DFT results

Ca3Bi2O in Cmcm by DFT-HSE06 => volume per atom 26.9 Å³ per atom
Al2Ge2O7 in C2/c by r2SCAN+rVV10 => bulk modulus 121 GPa
dysprosium dititanate in Fd-3m by DFT-r2SCAN => ρ_calc 6.90 g/cm^3, formation energy with respect to competing phases 14 meV atom⁻¹; vs measured: density 6870 kg/m³
ZnGa2TeSe3 in P2/m by a photodiode's simulation (drift-diffusion, with HSE06's gap and carriers and r2SCAN+rVV10's spectrum) => photodiode cut-off frequency 3.04 GHz, η × f_3dB 0.85 GHz, saturation current density J_sat 683.6 A/cm², quantum efficiency under 980 nm illumination 28 %
ZrTi2Sb in Cmcm, (111) surface by DFT-PBEsol => specific surface energy 1.78 J m⁻²
PbSi3Te4 in R3m by DFT-HSE06 (remark: without spin-orbit coupling) => calculated energy gap 0.48 eV
two-layer pseudowollastonite (monocalcium silicate) by a photodiode's simulation (drift-diffusion, with HSE06's gap and AMSET on r2SCAN's bands) => quantum efficiency under 248 nm illumination 0.00 %
cubic hafnium vanadate in Pa-3 by r2SCAN+U => ρ_calc 3.73 g/cm^3, formation energy with respect to competing phases -39 meV atom⁻¹